Calculated properties

a-Ta₂O₅ with a surface OH coverage of 4.7 per nm², MoCl5 adsorbed on a full inhibitor layer of acetylacetone (enol) (bound by Hacac + OH* → C5H7O2* + H2O; 3.1 per nm²), 1.27 nm² cell, gas at 10 Pa by transition-state theory on optB88-vdW//r2SCAN+rVV10 (remark: not checked against measurements; one patch of a glass that a learned potential made; the slab has a lower form; with estimated vibrations) → log10 of the equilibrium site occupancy (fraction of sites) by the intact molecule at 400 °C, neglecting reactions -5.2
non-crystalline In₂O₃, In atom (bonded to 5 O; to 6 O without the defect; 2.40 Å from the defect) at an O vacancy holding two H (charge +2; as one H on metal and a hydroxyl; the missing O was bonded to 4 In; nearest metals In at 2.0 Å, In at 2.3 Å, In at 2.4 Å, In at 3.0 Å and In at 3.7 Å) by HSE06 on r2SCAN geometries (remark: such values missed their lab check, which had only other elements; a learned potential made the glass) → ¹¹⁵In quadrupole coupling C_Q (eQV_zz/h) 198 MHz
V_Ge near the interface of a pseudomorphic Si₀.₅Ge₀.₅ epilayer on Si(001), 7.8 Å into the Si0.5Ge0.5 from interface 1, at a site bonded to 2 Ge + 2 Si by HSE06 hybrid DFT (remark: one site in one model) → integrated spin density in charge state -2 0.00 μ_B, minimum silicon–silicon separation across the vacancy in the -2 charge state 2.60 Å
polar orthorhombic (Pca21) HfO2, (001) film at -2% biaxial strain, uniform polarization reversal with oxygen crossing the cation planes, through Pbcm by HSE06 on r2SCAN+rVV10 geometries (remark: not checked against measurements) → energy barrier for polarization reversal 188.9 meV per formula unit
amorphous Al2O3 on amorphous InGa3Zn2O8, O atom (bonded to 1 Ga at 1.88 Å, 2 Zn at 1.98 to 2.07 Å and 1 In at 2.23 Å; 6.5 Å into the amorphous InGa3Zn2O8 from the interface) in a stack by PBEsol ΔSCF on HSE06 geometries (remark: atoms' shifts narrowly missed their lab check; one small model of the interface) → O 1s binding energy shift relative to the average inside the amorphous InGa₃Zn₂O₈ 0.58 eV, O 1s BE shift due to initial-state effects, relative to the average BE inside the a-InGa₃Zn₂O₈ layer 0.69 eV, core-hole screening contribution to the O 1s shift with respect to the average line in the interior of the amorphous InGa₃Zn₂O₈ -0.11 eV
Cr(CO)₆/Si(111):H, with each top-layer Si bonded to a single H, coverage 0.87 per nm², intact by r2SCAN+rVV10 (remark: not checked against measurements) → adsorption energy E_ads (negative = exothermic) -0.27 eV
amorphous In-Ga-Zn-O (In:Ga:Zn = 1:2:1), Zn atom (bonded to 5 O; 2.67 Å from the defect) at interstitial H (charge +1; as a hydroxyl; nearest metals Ga at 2.4 Å, Zn at 2.7 Å, In at 2.7 Å, Ga at 2.8 Å and In at 3.0 Å) by r2SCAN meta-GGA (remark: such values missed their lab check; a learned potential made the glass; the sign means little, as η is near 1) → zinc-67 quadrupolar coupling C_Q 15.0 MHz, asymmetry parameter of the nuclear quadrupole interaction 0.90
Si-O hydrolysis of Si(OH)₃-OGa(OH)₂(H₂O)(aq) by H2O (Ga silicate cluster), 3 further explicit waters, in pure water, associative path by ωB97M-V/SMD//B3LYP-D4 (remark: this method missed its lab check; includes the metal's uptake of water; the metal may hold too few waters; forms with a further bridge, which can be much lower, were left out) → electronic energy of the product complex relative to the isolated reactants -56.0 kJ/mol